DFT results

crystal  space group  method  remark  result
Heusler LuPd<sub>2</sub>Sn  -  r²SCAN  -  mean Bader basin volume (Lu) 13.6 Å³; mean Bader basin volume (Pd) 20.1 Å³; mean Bader basin volume (Sn) 20.3 Å³
ferrobustamite (CaFeSi<sub>2</sub>O<sub>6</sub>)  -  r2SCAN+U  -  mean Bader basin volume (Ca) 11.8 Å³; mean Bader basin volume (Fe) 10.1 Å³; mean Bader basin volume (Si) 2.8 Å³; mean Bader basin volume (O) 15.6 Å³
C14H32N2O8P2  P-1  r2SCAN+rVV10  -  volume 8.7 Å³/atom
V(PO<sub>4</sub>)F  P-1  r2SCAN+U  -  electrons per atom (filled shells, V 3d) 2.8; band centre from the valence band top (filled shells, V 3d) -3.69 eV; electrons per atom (filled shells, P 3p) 1.0; band centre from the valence band top (filled shells, P 3p) -6.20 eV; electrons per atom (filled shells, O 2p) 5.0; band centre from the valence band top (filled shells, O 2p) -3.92 eV
CaIr<sub>2</sub>P<sub>2</sub>  P3<sub>2</sub>21  r²SCAN  -  distance to the next valence band 0.23 eV
Al<sub>4</sub>VO<sub>7</sub>  Cmcm  r2SCAN+U  -  electrons per atom (filled shells, Al 3p) 0.7; band centre from the valence band top (filled shells, Al 3p) -6.52 eV; electrons per atom (filled shells, V 3d) 3.4; band centre from the valence band top (filled shells, V 3d) -0.78 eV; electrons per atom (filled shells, O 2p) 5.2; band centre from the valence band top (filled shells, O 2p) -5.51 eV
La<sub>4</sub>Si<sub>2</sub>O<sub>7</sub>S<sub>3</sub>  I4<sub>1</sub>/amd  HSE06  -  computed band gap 3.74 eV
SrIn<sub>4</sub>Se<sub>7</sub>  Pmn2<sub>1</sub>  r2SCAN+rVV10  -  electron mass (along a) 0.18 m_e; electron mass (along b) 0.22 m_e; electron mass (along c) 0.24 m_e
Rh₆RuMg  P4/mmm, no. 123  r²SCAN  metallic, and in good metals electrons carry most of the heat  bulk over shear modulus 1.76; longitudinal sound speed 6.14 km/s; transverse sound speed 3.49 km/s; mean sound speed 3.88 km/s; Debye temperature 480 K; minimum lattice thermal conductivity 1.3 W/(m K)
Ca<sub>2</sub>GdBiO<sub>6</sub>  R3  r²SCAN  -  sizes of spin moments (with spin-orbit coupling, Gd) 6.80 μB; net spin moment (with spin-orbit coupling) 6.97 μB per formula unit
AgInGa<sub>2</sub>Cl<sub>8</sub>  P-3  r2SCAN + spin-orbit coupling  -  valence spin splitting 0.00 meV; valence spin splitting coefficient α 0.00 eV Å; conduction spin splitting 0.00 meV; conduction spin splitting coefficient α 0.00 eV Å
Cs<sub>3</sub>Y<sub>3</sub>NpSe<sub>8</sub>  R-3m  r2SCAN+rVV10  -  other spins edge below the valence band top 0.19 eV; other spins edge above the conduction band bottom 0.81 eV
Pt<sub>3</sub>In<sub>5</sub>Sn  C2/c  r²SCAN  -  mean Bader charge (Pt) -1.36 e; mean Bader charge (In) 0.68 e; mean Bader charge (Sn) 0.65 e
Ag<sub>3</sub>F  P2<sub>1</sub>/m  r²SCAN  -  electrons per atom (filled shells, Ag 4d) 9.9; band centre from the Fermi level (filled shells, Ag 4d) -4.21 eV; electrons per atom (filled shells, F 2p) 5.7; band centre from the Fermi level (filled shells, F 2p) -5.01 eV
BaCoO<sub>2</sub>  P3<sub>1</sub>21  HSE06  -  computed least direct gap 2.76 eV
MgRh6Al5  Immm  r²SCAN  -  unscreened plasma energy of free electrons 4.53 eV; least unscreened plasma energy over polarisations 4.41 eV; lowest plasmon 19.50 eV; sunlight absorbed by an opaque piece 46 %; daylight through a 10 nm film 27 %; width of hyperbolic range 0.00 eV